Relaxed structures from a DFT study of As on Mo's site in free-standing monolayer 2H-MoS2

They can include metastable forms and reference structures, such as a clean host or a free molecule. Learned potentials proposed many of the starting structures, and made any amorphous part.

A slab (AsMo35S72, charge +2, net moment 1 μB), relaxed in r2SCAN+rVV10:
108
Lattice="19.0338 0 0 -9.5169 16.4837 0 0 0 19" pbc="T T F"
S 6.353 1.837 7.942
S 9.517 1.834 7.939
S 12.676 1.834 7.94
S -1.601 4.645 7.925
S 4.767 4.582 7.943
S 7.933 4.58 7.942
S 11.099 4.581 7.941
S 14.265 4.582 7.943
S 1.598 4.654 7.922
S -3.18 7.341 7.939
S -0.001 7.349 7.942
S 3.178 7.341 7.94
S 6.348 7.324 7.94
S 9.517 7.321 7.941
S 12.683 7.322 7.939
S -4.749 10.059 7.938
S -1.584 10.074 7.938
S 1.582 10.075 7.938
S 4.749 10.06 7.939
S 7.926 10.059 7.941
S 11.103 10.061 7.942
S -6.298 12.776 7.927
S -3.153 12.807 7.941
S 0 12.814 7.937
S 3.151 12.807 7.939
S 6.298 12.779 7.928
S -4.687 15.54 7.922
S 4.695 15.546 7.927
S -1.57 15.564 7.939
S 1.57 15.565 7.938
S 3.161 1.827 7.963
S 15.863 1.838 7.958
S 0.006 1.938 7.974
S 9.521 12.812 7.955
S -7.833 15.523 7.972
S 7.847 15.524 7.974
Mo 9.516 0.002 9.499
Mo 4.762 2.747 9.5
Mo 7.936 2.748 9.5
Mo 11.097 2.749 9.499
Mo 14.263 2.747 9.499
Mo -1.617 2.857 9.499
Mo 1.604 2.874 9.5
Mo -3.184 5.518 9.5
Mo 0 5.523 9.5
Mo 3.183 5.517 9.5
Mo 6.348 5.498 9.5
Mo 9.516 5.493 9.5
Mo 12.683 5.498 9.499
Mo 4.761 8.239 9.5
Mo 7.93 8.235 9.5
Mo 11.103 8.234 9.5
Mo 14.27 8.238 9.5
Mo -1.591 8.252 9.5
Mo 1.589 8.254 9.5
Mo -6.329 10.967 9.499
Mo -3.166 10.98 9.499
Mo -0.001 10.987 9.499
Mo 3.164 10.981 9.499
Mo 6.33 10.967 9.499
Mo 9.513 10.975 9.499
Mo -7.859 13.656 9.499
Mo -4.733 13.721 9.499
Mo -1.574 13.731 9.499
Mo 1.574 13.732 9.499
Mo 4.73 13.72 9.499
Mo 7.86 13.667 9.499
Mo -6.228 16.434 9.5
Mo 6.244 16.448 9.499
As -9.514 16.479 9.491
Mo -3.147 16.481 9.499
Mo 3.146 16.482 9.499
S 3.161 1.826 11.037
S 15.862 1.838 11.041
S 0.006 1.936 11.022
S 9.522 12.813 11.043
S -7.835 15.524 11.023
S 7.848 15.525 11.02
S 6.354 1.836 11.057
S 9.517 1.834 11.06
S 12.676 1.834 11.058
S -1.601 4.645 11.074
S 4.768 4.581 11.057
S 7.933 4.579 11.058
S 11.099 4.58 11.058
S 14.265 4.582 11.056
S 1.598 4.653 11.078
S -3.18 7.341 11.061
S -0.001 7.349 11.058
S 3.178 7.341 11.06
S 6.348 7.324 11.06
S 9.517 7.321 11.058
S 12.683 7.322 11.06
S -4.75 10.059 11.061
S -1.585 10.074 11.061
S 1.582 10.076 11.062
S 4.749 10.061 11.06
S 7.926 10.06 11.059
S 11.103 10.061 11.056
S -6.298 12.777 11.072
S -3.153 12.808 11.058
S 0 12.815 11.061
S 3.151 12.808 11.059
S 6.298 12.779 11.07
S -4.687 15.54 11.076
S 4.695 15.546 11.071
S -1.57 15.564 11.059
S 1.57 15.565 11.059

A slab (AsMo35S72, charge +2, net moment 1 μB), relaxed in r2SCAN+rVV10:
108
Lattice="19.0338 0 0 -9.5169 16.4837 0 0 0 19" pbc="T T F"
S -7.716 15.503 7.763
S 7.711 15.501 7.764
S 7.916 10.029 7.938
S 11.116 10.029 7.938
S 9.516 12.737 7.856
S -6.302 12.76 7.9
S 6.299 12.758 7.9
S -4.669 15.545 7.919
S 4.667 15.544 7.92
S 6.346 1.85 7.98
S 9.517 1.837 7.977
S 12.689 1.85 7.982
S 3.136 1.877 8.025
S 15.899 1.874 8.03
S -1.572 4.609 8.037
S 1.572 4.612 8.036
S 4.754 4.584 8.003
S 7.929 4.578 7.986
S 11.105 4.577 7.986
S 14.279 4.582 8.004
S -3.168 7.324 8
S -0.001 7.327 8.017
S 3.166 7.325 8
S 6.339 7.31 7.977
S 9.516 7.304 7.967
S 12.694 7.31 7.977
S -4.744 10.047 7.96
S 4.742 10.047 7.96
S -1.581 10.061 7.981
S 1.579 10.061 7.981
S -3.147 12.799 7.953
S -0.001 12.809 7.967
S 3.144 12.799 7.954
S -1.567 15.568 7.966
S 1.566 15.568 7.967
S 0.001 1.83 8.236
As 9.514 15.92 9.123
Mo 7.918 13.666 9.403
Mo 11.112 13.668 9.403
Mo 6.365 -0.001 9.52
Mo 9.516 0.002 9.531
Mo 12.668 -0.001 9.521
Mo 7.936 2.746 9.54
Mo 11.097 2.745 9.541
Mo 6.347 5.495 9.549
Mo 9.517 5.491 9.539
Mo 12.686 5.495 9.549
Mo 4.763 8.24 9.54
Mo 7.932 8.227 9.521
Mo 11.101 8.227 9.521
Mo 14.269 8.241 9.539
Mo -3.173 10.982 9.524
Mo -0.001 10.989 9.538
Mo 3.171 10.982 9.525
Mo 6.337 10.971 9.497
Mo 9.516 10.956 9.47
Mo 12.694 10.972 9.497
Mo -4.748 13.72 9.486
Mo -1.579 13.733 9.522
Mo 1.577 13.732 9.523
Mo 4.746 13.719 9.487
Mo 6.235 16.449 9.472
Mo -6.238 16.452 9.47
Mo 4.765 2.752 9.556
Mo 14.27 2.752 9.558
Mo -0.001 5.526 9.605
Mo 3.184 5.515 9.577
Mo 15.849 5.513 9.576
Mo -1.591 8.254 9.56
Mo 1.589 8.254 9.561
Mo -1.594 2.863 9.663
Mo 1.597 2.863 9.657
S -7.914 15.632 10.889
S 7.908 15.624 10.89
S -6.371 12.824 11.026
S 6.369 12.822 11.027
S 9.516 12.815 10.989
S 3.186 1.798 11.104
S 6.358 1.822 11.098
S 9.516 1.827 11.099
S 12.676 1.822 11.099
S 15.848 1.795 11.107
S 4.779 4.58 11.119
S 7.937 4.577 11.101
S 11.096 4.577 11.101
S 14.254 4.58 11.12
S 6.356 7.331 11.097
S 9.516 7.326 11.088
S 12.676 7.332 11.097
S -3.191 7.356 11.118
S -0.001 7.374 11.136
S 3.19 7.356 11.119
S -4.771 10.082 11.081
S -1.594 10.093 11.101
S 1.591 10.093 11.102
S 4.769 10.081 11.082
S 7.937 10.073 11.055
S 11.095 10.073 11.055
S -3.179 12.818 11.068
S -0.001 12.824 11.089
S 3.177 12.817 11.069
S -4.723 15.533 11.063
S 4.72 15.531 11.064
S -1.581 15.562 11.085
S 1.579 15.562 11.085
S -0.001 2.049 11.237
S -1.617 4.683 11.19
S 1.616 4.679 11.19

A slab (AsMo35S72, net moment 1 μB), relaxed in r2SCAN+rVV10:
108
Lattice="19.0338 0 0 -9.5169 16.4837 0 0 0 19" pbc="T T F"
S 6.349 1.833 7.945
S 9.517 1.834 7.943
S 12.685 1.832 7.945
S 4.76 4.581 7.946
S 7.931 4.578 7.945
S 11.103 4.578 7.944
S 14.274 4.581 7.946
S -1.595 4.653 7.931
S 1.595 4.653 7.931
S -3.177 7.348 7.94
S 3.178 7.348 7.94
S 6.346 7.323 7.944
S 9.517 7.321 7.943
S 12.688 7.323 7.944
S 0 7.359 7.941
S -4.752 10.068 7.94
S -1.583 10.08 7.94
S 1.583 10.08 7.94
S 4.752 10.068 7.94
S 7.927 10.061 7.945
S 11.107 10.061 7.945
S -6.319 12.792 7.938
S -3.154 12.807 7.941
S 0 12.817 7.939
S 3.154 12.807 7.941
S 6.32 12.792 7.938
S 9.517 12.799 7.942
S -4.683 15.538 7.929
S 4.683 15.538 7.929
S -1.567 15.562 7.94
S 1.568 15.562 7.94
S 3.154 1.828 7.969
S 15.88 1.828 7.969
S 0 1.944 7.982
S -7.809 15.539 7.957
S 7.809 15.539 7.957
Mo 9.517 -0.001 9.5
Mo 4.759 2.747 9.5
Mo 7.933 2.748 9.5
Mo 11.101 2.748 9.5
Mo 14.275 2.747 9.5
Mo -1.586 2.858 9.501
Mo 1.587 2.858 9.501
Mo -3.18 5.528 9.5
Mo 0 5.542 9.5
Mo 3.181 5.528 9.5
Mo 6.345 5.494 9.5
Mo 9.517 5.493 9.5
Mo 12.689 5.494 9.5
Mo -4.76 8.247 9.5
Mo 4.76 8.247 9.5
Mo 7.931 8.234 9.5
Mo 11.103 8.234 9.5
Mo -1.589 8.26 9.5
Mo 1.589 8.26 9.5
Mo -6.33 10.973 9.5
Mo -3.166 10.983 9.5
Mo 0 10.992 9.5
Mo 3.166 10.983 9.5
Mo 6.33 10.973 9.5
Mo 9.517 10.973 9.5
Mo -4.729 13.718 9.5
Mo -1.575 13.731 9.5
Mo 1.575 13.731 9.5
Mo 4.729 13.718 9.5
Mo 7.905 13.671 9.5
Mo 11.129 13.671 9.5
As 9.517 16.213 9.498
Mo -6.235 16.434 9.5
Mo 6.235 16.434 9.5
Mo -3.139 16.476 9.5
Mo 3.139 16.476 9.5
S 3.154 1.828 11.032
S 15.88 1.828 11.032
S 0 1.945 11.02
S -7.81 15.539 11.042
S 7.81 15.539 11.042
S 6.349 1.832 11.055
S 9.517 1.834 11.057
S 12.685 1.832 11.055
S 4.76 4.581 11.055
S 7.931 4.578 11.056
S 11.103 4.578 11.056
S 14.274 4.581 11.054
S -1.595 4.653 11.07
S 1.595 4.653 11.07
S -3.177 7.348 11.06
S 3.178 7.348 11.06
S 6.346 7.323 11.057
S 9.517 7.321 11.057
S 12.688 7.323 11.057
S 0 7.359 11.06
S -4.752 10.068 11.06
S -1.583 10.08 11.06
S 1.583 10.08 11.06
S 4.752 10.068 11.06
S 7.927 10.062 11.055
S 11.107 10.061 11.055
S -6.32 12.792 11.061
S -3.154 12.807 11.059
S 0 12.817 11.061
S 3.154 12.807 11.059
S 6.32 12.792 11.062
S 9.517 12.799 11.058
S -4.683 15.538 11.071
S 4.683 15.538 11.071
S -1.567 15.562 11.061
S 1.568 15.562 11.06

A slab (AsMo35S72, charge +1, net moment 2 μB), relaxed in r2SCAN+rVV10:
108
Lattice="19.0338 0 0 -9.5169 16.4837 0 0 0 19" pbc="T T F"
S 6.356 1.834 7.944
S 9.518 1.834 7.942
S 12.681 1.834 7.944
S -1.597 4.643 7.928
S 1.6 4.643 7.928
S 4.767 4.585 7.944
S 7.935 4.58 7.943
S 11.102 4.58 7.943
S 14.269 4.585 7.944
S -3.176 7.341 7.94
S 0.001 7.349 7.941
S 3.179 7.341 7.94
S 6.349 7.324 7.942
S 9.518 7.322 7.943
S 12.688 7.324 7.942
S -4.746 10.06 7.94
S -1.581 10.075 7.939
S 1.584 10.075 7.939
S 4.749 10.06 7.94
S 7.93 10.063 7.944
S 11.107 10.063 7.944
S -6.293 12.777 7.928
S -3.15 12.808 7.942
S 0.001 12.816 7.939
S 3.153 12.808 7.941
S 6.296 12.777 7.928
S -4.694 15.545 7.928
S 4.697 15.545 7.928
S -1.568 15.564 7.94
S 1.571 15.564 7.94
S 3.176 1.832 7.96
S 15.861 1.832 7.96
S 0.001 1.928 7.978
S 9.518 12.818 7.96
S -7.845 15.518 7.978
S 7.848 15.519 7.978
As 0.001 -0.001 9.501
Mo 9.518 0.001 9.5
Mo 7.937 2.749 9.5
Mo 11.1 2.749 9.5
Mo 4.769 2.752 9.5
Mo 14.267 2.752 9.5
Mo -1.609 2.852 9.5
Mo 1.612 2.851 9.5
Mo -3.18 5.521 9.5
Mo 0.001 5.527 9.5
Mo 3.183 5.521 9.5
Mo 6.351 5.497 9.5
Mo 9.518 5.494 9.5
Mo 12.686 5.497 9.5
Mo -4.759 8.24 9.5
Mo 4.761 8.24 9.5
Mo 7.932 8.236 9.5
Mo 11.105 8.236 9.5
Mo -1.587 8.253 9.5
Mo 1.59 8.253 9.5
Mo -6.325 10.967 9.5
Mo -3.162 10.98 9.5
Mo 0.001 10.988 9.5
Mo 3.165 10.98 9.5
Mo 6.328 10.967 9.5
Mo 9.518 10.978 9.5
Mo -7.851 13.662 9.5
Mo -4.729 13.719 9.5
Mo -1.573 13.732 9.5
Mo 1.576 13.732 9.5
Mo 4.732 13.719 9.5
Mo 7.854 13.662 9.5
Mo -6.24 16.451 9.5
Mo -3.143 16.478 9.5
Mo 3.146 16.478 9.5
Mo 6.243 16.451 9.5
S 3.176 1.832 11.04
S 15.861 1.832 11.04
S 0.001 1.928 11.022
S 9.518 12.818 11.04
S -7.844 15.518 11.022
S 7.848 15.519 11.022
S 6.356 1.834 11.056
S 9.518 1.834 11.058
S 12.681 1.834 11.056
S -1.597 4.643 11.072
S 1.6 4.643 11.072
S 4.767 4.585 11.056
S 7.935 4.58 11.057
S 11.102 4.58 11.057
S 14.269 4.585 11.056
S -3.176 7.341 11.06
S 0.001 7.349 11.058
S 3.179 7.341 11.06
S 6.349 7.324 11.058
S 9.518 7.322 11.057
S 12.688 7.324 11.058
S -4.746 10.06 11.06
S -1.581 10.075 11.061
S 1.584 10.075 11.061
S 4.749 10.06 11.06
S 7.93 10.063 11.056
S 11.107 10.063 11.056
S -6.293 12.777 11.072
S -3.15 12.808 11.058
S 0.001 12.816 11.061
S 3.153 12.808 11.058
S 6.296 12.777 11.072
S -4.694 15.545 11.072
S 4.697 15.545 11.072
S -1.568 15.564 11.06
S 1.571 15.564 11.06

A slab (AsMo35S72, charge +1), relaxed in r2SCAN+rVV10:
108
Lattice="19.0338 0 0 -9.5169 16.4837 0 0 0 19" pbc="T T F"
S 6.345 1.833 7.944
S 9.514 1.832 7.942
S 12.675 1.83 7.941
S -1.6 4.639 7.931
S 4.76 4.577 7.944
S 7.929 4.577 7.943
S 11.098 4.578 7.942
S 14.265 4.579 7.946
S 1.595 4.667 7.92
S -3.18 7.34 7.938
S 3.177 7.346 7.94
S 6.345 7.322 7.941
S 9.515 7.319 7.942
S 12.683 7.321 7.941
S -0.003 7.354 7.941
S -4.751 10.06 7.938
S -1.585 10.075 7.939
S 1.583 10.078 7.938
S 4.749 10.065 7.939
S 7.922 10.058 7.942
S 11.102 10.06 7.945
S -6.311 12.782 7.935
S -3.153 12.804 7.941
S 0.001 12.815 7.938
S 3.155 12.809 7.939
S 6.312 12.787 7.938
S 9.522 12.8 7.947
S -4.681 15.531 7.92
S 4.702 15.548 7.935
S -1.57 15.562 7.941
S 1.572 15.563 7.94
S 3.142 1.818 7.973
S 15.863 1.843 7.955
S 0.015 1.951 7.979
S -7.825 15.53 7.976
S 7.856 15.538 7.983
Mo 9.517 -0.001 9.5
Mo 4.755 2.744 9.499
Mo 7.93 2.745 9.5
Mo 11.097 2.748 9.5
Mo 14.261 2.742 9.5
Mo -1.629 2.844 9.501
Mo 1.584 2.894 9.499
Mo -3.182 5.521 9.5
Mo 0 5.531 9.5
Mo 3.18 5.522 9.5
Mo 6.343 5.494 9.499
Mo 9.513 5.491 9.499
Mo 12.682 5.495 9.5
Mo 4.76 8.243 9.5
Mo 7.929 8.233 9.499
Mo 11.101 8.232 9.499
Mo 14.271 8.239 9.499
Mo -1.592 8.253 9.499
Mo 1.588 8.257 9.5
Mo -6.327 10.967 9.499
Mo -3.167 10.978 9.499
Mo -0.001 10.988 9.499
Mo 3.165 10.984 9.5
Mo 6.328 10.968 9.5
Mo 9.509 10.972 9.5
Mo -4.729 13.717 9.5
Mo -1.574 13.729 9.5
Mo 1.577 13.731 9.5
Mo 4.73 13.72 9.5
Mo 7.895 13.68 9.501
Mo 11.138 13.65 9.501
Mo -6.224 16.409 9.499
As 9.522 16.431 9.515
Mo -3.148 16.476 9.5
Mo 3.144 16.48 9.5
Mo 6.265 16.453 9.5
S 3.142 1.818 11.025
S 15.862 1.844 11.045
S 0.015 1.955 11.029
S -7.823 15.528 11.03
S 7.854 15.535 11.024
S 6.345 1.833 11.056
S 9.514 1.832 11.058
S 12.674 1.83 11.059
S -1.6 4.641 11.069
S 4.761 4.577 11.055
S 7.929 4.577 11.056
S 11.098 4.579 11.057
S 14.265 4.58 11.053
S 1.595 4.666 11.08
S -3.18 7.341 11.061
S 3.178 7.346 11.059
S 6.345 7.322 11.057
S 9.515 7.319 11.057
S 12.683 7.321 11.058
S -0.003 7.354 11.058
S -4.751 10.06 11.061
S -1.585 10.075 11.06
S 1.583 10.078 11.061
S 4.749 10.065 11.06
S 7.922 10.058 11.057
S 11.103 10.06 11.053
S -6.31 12.781 11.065
S -3.153 12.803 11.058
S 0.001 12.814 11.061
S 3.154 12.809 11.06
S 6.312 12.786 11.062
S 9.522 12.798 11.054
S -4.682 15.531 11.079
S 4.701 15.548 11.066
S -1.57 15.562 11.059
S 1.571 15.562 11.06

A slab (AsMo35S72, charge +1, net moment 2 μB), relaxed in HSE06:
108
Lattice="18.902 0 0 -9.451 16.3696 0 0 0 19" pbc="T T F"
S 9.45 1.822 7.949
S -1.588 4.612 7.935
S 1.587 4.612 7.935
S -3.156 7.291 7.948
S 0 7.298 7.95
S 3.155 7.291 7.948
S 6.303 7.273 7.95
S 12.598 7.273 7.95
S -4.714 9.991 7.948
S -1.572 10.005 7.947
S 1.571 10.005 7.947
S 4.713 9.991 7.948
S -6.251 12.688 7.935
S -3.131 12.72 7.95
S -0.001 12.727 7.947
S 3.129 12.72 7.95
S 6.25 12.688 7.935
S -4.663 15.438 7.935
S 4.661 15.437 7.935
S -1.56 15.456 7.948
S 1.558 15.456 7.947
S 3.155 1.821 7.969
S 6.311 1.821 7.952
S 12.59 1.821 7.952
S 15.746 1.821 7.969
S -0.001 1.914 7.991
S 7.878 4.548 7.951
S 11.023 4.549 7.951
S 4.733 4.555 7.952
S 14.168 4.555 7.952
S 9.451 7.271 7.951
S 7.872 9.992 7.952
S 11.029 9.992 7.952
S 9.451 12.725 7.969
S -7.794 15.412 7.991
S 7.793 15.412 7.99
As 0.001 -0.001 9.502
Mo 9.45 0.001 9.5
Mo 4.737 2.735 9.5
Mo 7.881 2.73 9.5
Mo 11.02 2.73 9.5
Mo 14.164 2.735 9.5
Mo -1.602 2.835 9.5
Mo 1.601 2.834 9.5
Mo -3.159 5.484 9.5
Mo 0 5.488 9.5
Mo 3.159 5.483 9.5
Mo 6.305 5.459 9.5
Mo 9.45 5.456 9.5
Mo 12.596 5.459 9.5
Mo -1.578 8.196 9.5
Mo 1.577 8.196 9.5
Mo 4.726 8.184 9.5
Mo 7.875 8.179 9.5
Mo 11.026 8.179 9.5
Mo 14.175 8.184 9.5
Mo -6.282 10.892 9.5
Mo -3.142 10.904 9.5
Mo 0 10.913 9.5
Mo 3.141 10.904 9.5
Mo 6.281 10.891 9.5
Mo 9.45 10.899 9.5
Mo -7.797 13.565 9.501
Mo -4.699 13.625 9.5
Mo -1.564 13.637 9.5
Mo 1.563 13.637 9.5
Mo 4.697 13.625 9.5
Mo 7.796 13.565 9.5
Mo -6.196 16.339 9.501
Mo 6.194 16.338 9.499
Mo -3.123 16.363 9.5
Mo 3.122 16.363 9.5
S 3.155 1.822 11.031
S 6.312 1.821 11.048
S 9.451 1.821 11.05
S 12.59 1.821 11.048
S 15.746 1.821 11.031
S -0.001 1.914 11.01
S 7.878 4.548 11.049
S 11.023 4.548 11.049
S 4.733 4.555 11.048
S 14.168 4.555 11.048
S 9.451 7.271 11.049
S 7.872 9.992 11.048
S 11.029 9.992 11.048
S -3.131 12.72 11.05
S 3.129 12.72 11.05
S 9.45 12.725 11.031
S -7.794 15.412 11.011
S 7.792 15.412 11.01
S -1.588 4.613 11.065
S 1.587 4.612 11.065
S -3.156 7.291 11.052
S 0 7.298 11.05
S 3.155 7.291 11.052
S 6.303 7.273 11.05
S 12.598 7.273 11.05
S -4.714 9.991 11.052
S -1.572 10.005 11.052
S 1.571 10.005 11.052
S 4.713 9.991 11.052
S -6.25 12.688 11.065
S -0.001 12.727 11.052
S 6.249 12.688 11.065
S -4.663 15.437 11.065
S 4.662 15.438 11.065
S -1.559 15.456 11.052
S 1.558 15.456 11.052

A slab (AsMo35S72, charge +1), relaxed in HSE06:
108
Lattice="18.902 0 0 -9.451 16.3696 0 0 0 19" pbc="T T F"
S 6.305 1.823 7.95
S 9.452 1.823 7.949
S 12.599 1.823 7.95
S -1.584 4.637 7.932
S 1.586 4.637 7.932
S -3.157 7.298 7.948
S 0.001 7.314 7.948
S 3.159 7.298 7.948
S 6.304 7.272 7.949
S 9.452 7.268 7.949
S 12.6 7.272 7.949
S -4.72 9.998 7.946
S -1.573 10.011 7.946
S 1.574 10.011 7.946
S 4.721 9.998 7.946
S -6.28 12.702 7.947
S -3.131 12.717 7.947
S 0.001 12.728 7.945
S 3.133 12.717 7.947
S 6.281 12.702 7.947
S 9.452 12.7 7.943
S -4.641 15.426 7.932
S 4.643 15.426 7.932
S -1.556 15.457 7.947
S 1.558 15.457 7.947
S 3.118 1.816 7.981
S 15.786 1.816 7.981
S 0.001 1.973 7.979
S 4.73 4.546 7.953
S 7.878 4.548 7.951
S 11.026 4.548 7.951
S 14.174 4.546 7.953
S 7.873 9.988 7.951
S 11.031 9.988 7.951
S -7.736 15.431 7.958
S 7.738 15.431 7.957
Mo 9.452 0.002 9.499
Mo 4.728 2.726 9.499
Mo 7.878 2.729 9.499
Mo 11.026 2.729 9.499
Mo 14.176 2.726 9.499
Mo -1.569 2.87 9.5
Mo 1.571 2.869 9.5
Mo -3.159 5.489 9.5
Mo 0.001 5.508 9.5
Mo 3.161 5.489 9.5
Mo 6.302 5.457 9.499
Mo 9.452 5.454 9.499
Mo 12.602 5.457 9.499
Mo -4.729 8.189 9.499
Mo -1.579 8.205 9.5
Mo 1.58 8.205 9.499
Mo 4.731 8.189 9.499
Mo 7.878 8.174 9.499
Mo 11.026 8.174 9.499
Mo -6.287 10.895 9.499
Mo -3.145 10.908 9.499
Mo 0.001 10.917 9.499
Mo 3.147 10.908 9.499
Mo 6.289 10.895 9.499
Mo 9.452 10.893 9.499
Mo -4.694 13.624 9.499
Mo -1.563 13.636 9.499
Mo 1.566 13.636 9.499
Mo 4.696 13.624 9.499
Mo 7.865 13.577 9.498
Mo 11.039 13.577 9.498
As 9.451 16.062 9.493
Mo -6.183 16.3 9.499
Mo 6.185 16.299 9.499
Mo -3.119 16.367 9.499
Mo 3.121 16.367 9.499
S 3.119 1.816 11.019
S 6.306 1.822 11.048
S 9.452 1.822 11.049
S 12.598 1.822 11.048
S 15.786 1.816 11.019
S 0.001 1.974 11.022
S 4.73 4.546 11.046
S 7.878 4.547 11.048
S 11.026 4.547 11.048
S 14.174 4.546 11.046
S 6.304 7.272 11.049
S 9.452 7.268 11.05
S 12.6 7.272 11.049
S 7.873 9.988 11.047
S 11.031 9.988 11.047
S -6.28 12.703 11.05
S 6.282 12.703 11.05
S -7.738 15.433 11.036
S 7.74 15.432 11.036
S -1.585 4.637 11.068
S 1.587 4.637 11.068
S -3.157 7.299 11.051
S 0.001 7.314 11.052
S 3.159 7.299 11.051
S -4.72 9.998 11.052
S -1.573 10.012 11.052
S 1.575 10.012 11.052
S 4.722 9.998 11.052
S -3.131 12.718 11.051
S 0.001 12.729 11.053
S 3.133 12.718 11.051
S 9.452 12.702 11.054
S -4.641 15.426 11.066
S 4.643 15.426 11.066
S -1.556 15.457 11.05
S 1.558 15.457 11.05

A slab (AsMo35S72, charge +1), relaxed in HSE06:
108
Lattice="18.902 0 0 -9.451 16.3696 0 0 0 19" pbc="T T F"
S 9.452 1.821 7.95
S -1.587 4.616 7.935
S 1.589 4.616 7.935
S -3.154 7.291 7.947
S 0.001 7.301 7.949
S 3.155 7.291 7.948
S 12.599 7.273 7.95
S -4.711 9.989 7.947
S -1.57 10.007 7.947
S 1.572 10.007 7.947
S 4.712 9.989 7.947
S -6.248 12.683 7.936
S -3.13 12.721 7.95
S 0.001 12.729 7.947
S 6.249 12.682 7.937
S -4.672 15.439 7.934
S 4.674 15.439 7.934
S -1.561 15.457 7.949
S 1.563 15.457 7.949
S 3.152 1.824 7.967
S 6.31 1.821 7.952
S 12.594 1.821 7.952
S 15.752 1.824 7.967
S 0.001 1.938 7.98
S 7.879 4.547 7.951
S 11.024 4.547 7.951
S 4.735 4.555 7.951
S 14.169 4.555 7.951
S 6.304 7.273 7.95
S 9.452 7.27 7.951
S 7.872 9.99 7.953
S 11.032 9.99 7.953
S 3.132 12.721 7.95
S 9.452 12.72 7.97
S -7.813 15.402 7.997
S 7.814 15.402 7.996
As 0 0.022 9.501
Mo 9.452 0.002 9.5
Mo 4.737 2.735 9.5
Mo 7.881 2.729 9.5
Mo 11.023 2.729 9.5
Mo 14.167 2.735 9.5
Mo -1.604 2.84 9.5
Mo 1.605 2.84 9.5
Mo -3.158 5.484 9.5
Mo 0.001 5.491 9.5
Mo 3.16 5.484 9.5
Mo 6.306 5.459 9.5
Mo 9.452 5.455 9.5
Mo 12.598 5.459 9.5
Mo -4.725 8.183 9.5
Mo -1.577 8.197 9.5
Mo 1.578 8.197 9.5
Mo 4.726 8.183 9.5
Mo 7.877 8.177 9.5
Mo 11.027 8.177 9.5
Mo -6.276 10.887 9.5
Mo -3.14 10.904 9.5
Mo 0.001 10.914 9.5
Mo 3.142 10.904 9.5
Mo 6.278 10.887 9.5
Mo 9.452 10.898 9.5
Mo -7.797 13.564 9.5
Mo -4.7 13.625 9.5
Mo -1.564 13.638 9.5
Mo 1.565 13.638 9.5
Mo 4.701 13.625 9.5
Mo 7.799 13.564 9.5
Mo -6.204 16.342 9.5
Mo 6.206 16.342 9.5
Mo -3.129 16.364 9.5
Mo 3.131 16.364 9.5
S 3.152 1.824 11.033
S 6.31 1.821 11.048
S 12.593 1.821 11.048
S 15.752 1.824 11.033
S 0.001 1.938 11.021
S 7.879 4.547 11.049
S 11.024 4.547 11.049
S 4.735 4.555 11.049
S 14.169 4.555 11.049
S 9.452 7.27 11.049
S 7.872 9.99 11.048
S 11.032 9.99 11.047
S -3.13 12.721 11.05
S 9.452 12.72 11.03
S -7.812 15.402 11.004
S 7.814 15.402 11.005
S 9.452 1.821 11.05
S -1.587 4.616 11.065
S 1.589 4.616 11.065
S -3.154 7.291 11.053
S 0.001 7.301 11.051
S 3.155 7.291 11.053
S 6.304 7.273 11.05
S 12.6 7.273 11.05
S -4.71 9.989 11.053
S -1.57 10.007 11.053
S 1.572 10.007 11.053
S 4.712 9.989 11.054
S -6.248 12.683 11.064
S 0.001 12.729 11.053
S 3.132 12.721 11.05
S 6.249 12.683 11.064
S -4.672 15.438 11.066
S 4.674 15.439 11.066
S -1.561 15.457 11.051
S 1.563 15.457 11.051
